- Cu4ZrSnS6 (Cm, No. 8): DFT-PBEsol (remark: doubtful: it relaxed to a cell whose proportions differ from the given one's by over 8%) mixing energy relative to Cu2SnS3 and Cu2ZrS3 in the Imm2 structure 63.58 meV atom⁻¹